DFT (r2SCAN) predicts that B4BiGa3O12 in R32 (remark: signs depend on the cell's orientation) has an electronic contribution to the Pockels coefficient r11 of -1.00 pm/V and an electronic contribution to the Pockels coefficient r41 of 0.00 pm/V.
r2SCAN and r2SCAN+rVV10 gives C2H6N4O4PRb in Fdd2 (remark: signs depend on the cell's orientation) an electronic contribution to the Pockels coefficient r42 of 0.66 pm/V, an electronic contribution to the Pockels coefficient r51 of -0.56 pm/V, an electronic contribution to the Pockels coefficient r13 of -0.52 pm/V, an electronic contribution to the Pockels coefficient r23 of 0.57 pm/V and an electronic contribution to the Pockels coefficient r33 of -0.03 pm/V.